Simulation summary

Calculations on LaZrGe (Fmmm, #69) with DFT-r2SCAN yield an a of 6.064 Å, a length of lattice vector b of 6.065 Å, a cell parameter along the c axis of 16.65 Å, a D$_{calc}$ of 6.569 g/cm3, an average distance from each atom to its closest neighbor of 3.007 Å and an average nearest-neighbor distance around Zr (CN = 8) of 2.973 Å.